Computed values

Si0.5Ge0.5(100)-(2×1), with one Cl on each dimer atom, etch step Cl(g) → Cl (on its neighbour Si), with none of the surface's bonds parted (the first reaction of Cl• near the Si-Si back bond of (*GeCl)(*Si)2SiCl), near the site: one Si atom starts bonded to Si at 2.35, Ge at 2.38, Ge at 2.40, Ge at 2.40 Å, 1.22 nm² cell
functional: r²SCAN+rVV10
remark: its electronic state is in doubt; one random arrangement of the alloy; the etchant has already bound at the start; the saddle may be that of another motion; without the halogen atom's spin-orbit coupling
ZPE correction to the transition-state energy (vs. separated reactants): 0.01 eV

GeS2 in non-crystalline form, reaction Ge-S + HBr → Ge-Br + H-S of one molecule with one Ge-S bond, for cleavage of one 2.21 Å bond selected for a low transition-state energy, where the attacked Ge has 4 S neighbors and the departing S has 2 Ge neighbors, with an Ge–S–Ge angle of 99°
functional: r²SCAN+rVV10
remark: a learned potential made the glass; the attacked bond doesn't fully break
zero-point vibrational energy (ZPVE) correction to the saddle-point energy relative to the free molecule and the gas-free glass: 0.02 eV
reaction-energy zero-point correction ΔZPE (free gas and pristine glass as reference): 0.07 eV

Ge(111) with every top Ge atom bearing a single H, etch step (*Ge)GeBr3 + Br(g) → *Ge• + GeBr4(g) (Br• breaking the last Ge-Ge back bond; once the site has reacted with 2 HBr), 1.25 nm^2 surface supercell
functional: r²SCAN+rVV10
remark: its electronic state is in doubt; without the halogen atom's spin-orbit coupling
ZPE correction to the transition-state energy (vs. separated reactants): 0.01 eV

hydrogen-free a-SiOC containing 9 at.% carbon (Si42C10O64 cell), reaction Si-C + CH3OH → Si-OCH3 + H-C of one molecule with one Si-C bond, attack at Si with 2 O and 2 C nearest neighbors, breaking a typical 1.93 Å bond to C, which has 4 Si neighbors and bond angles of 109°, 113° and 117° with that bond
functional: r²SCAN+rVV10
remark: the glass is a bond-switching model
zero-point vibrational energy (ZPVE) correction to the saddle-point energy relative to the free molecule and the gas-free glass: -0.03 eV